FeCoPtNi [Pmmm], -1% biaxial strain in the (001) plane
functional: PET-OMat-S (machine-learned potential)
E(ε) − E(0): 2.197 meV/atom
mean in-plane stress σ_∥ (positive = tensile): -2.898 GPa